{"formula": "interstitial C near the interface of nitrided SiO2 on 4H-SiC(11-20)", "case": "0.9 Å into the 4H-SiC from interface 2, bonded to 1 O at charge +2, bonded to 1 N + 3 Si at charge -2", "xc": "DFT (r2SCAN)", "remark": "one site in one model; one charge is only metastable; not converged with the cell's size; its depth differs with its charge; the same calculation in HSE06 missed its lab check", "(+2/+1) charge transition level above the VBM of 4H-SiC [eV]": -0.15}